When Li2TlBr3 in P-4m2 is calculated with r2SCAN+rVV10, the heat of formation is -1.5 eV atom⁻¹.
We ran r2SCAN meta-GGA on TiTa14Ru in Cmmm and found that its heat of formation is -0.1 eV atom⁻¹.
We ran r2SCAN meta-GGA on La2Mg2Ag9In in C222 and found that its heat of formation is -0.3 eV atom⁻¹.
When BaPt3Al5 in Cmcm is calculated with r2SCAN meta-GGA, the heat of formation is -1.0 eV atom⁻¹.
We ran r2SCAN meta-GGA on RbNiRhS3 in P21/m and found that its heat of formation is -0.8 eV atom⁻¹.
When Cs2Rb2OCl2 in I4/mmm is calculated with r2SCAN+rVV10, the heat of formation is -1.8 eV atom⁻¹.
We ran r2SCAN meta-GGA on Na5GeP3 in P2_1/c and found that its heat of formation is -0.5 eV atom⁻¹.
We ran r2SCAN meta-GGA on Mg14AlSb in P-6m2 and found that its heat of formation is 0.0 eV atom⁻¹.
When BaSr2Ag3 in P4/mmm is calculated with r2SCAN meta-GGA, the heat of formation is -0.2 eV atom⁻¹.
When LaRhCuP2 in I-4m2 is calculated with r2SCAN meta-GGA, the heat of formation is -1.0 eV atom⁻¹.
When Y4CoAu3 in P4/mmm is calculated with r2SCAN meta-GGA, the heat of formation is -0.7 eV atom⁻¹.
When HgFeNpO6 in P42nm is calculated with r2SCAN+U, the heat of formation is -1.8 eV atom⁻¹.
When CaZr2Ir2 in I4/mmm is calculated with r2SCAN meta-GGA, the heat of formation is -0.8 eV atom⁻¹.
We ran r2SCAN+rVV10 on Rb2KPaI8 in P-1 and found that its heat of formation is -1.4 eV atom⁻¹.
When La2Ge3 in P-1 is calculated with r2SCAN meta-GGA, the heat of formation is -0.9 eV atom⁻¹.
We ran r2SCAN meta-GGA on Sr2MgZn2Sn2(PO4)4 in P1 and found that its heat of formation is -2.4 eV atom⁻¹.
We ran r2SCAN meta-GGA on Y6Ni2Te in Immm and found that its heat of formation is -0.4 eV atom⁻¹.
When Ca2PtCu in P2_1/m is calculated with r2SCAN meta-GGA, the heat of formation is -0.6 eV atom⁻¹.
We ran r2SCAN meta-GGA on NbMo2 in I4/mmm and found that its heat of formation is -0.1 eV atom⁻¹.
We ran r2SCAN meta-GGA on Mg4Pt2Ag in R-3m and found that its heat of formation is -0.6 eV atom⁻¹.
When SrCaSn6 in P4/mmm is calculated with r2SCAN meta-GGA, the heat of formation is -0.4 eV atom⁻¹.
When Pd5Al2 in Ibam is calculated with r2SCAN meta-GGA, the heat of formation is -0.7 eV atom⁻¹.
We ran r2SCAN meta-GGA on Pd5SnAs in P4/mmm and found that its heat of formation is -0.5 eV atom⁻¹.
When Nb4VW3 in Pmmn is calculated with r2SCAN meta-GGA, the heat of formation is 0.0 eV atom⁻¹.